First-principles data

* cubic BAs(110)/orthorhombic Sr3P4(100) stack: r2SCAN+rVV10 work of separation 0.84 J m⁻²
* Cmc21 Ge2ON2(100) on I-42d SiO2(101): r2SCAN+rVV10 work of separation 2.48 J m⁻², interface dipole potential step ΔV 2.09 eV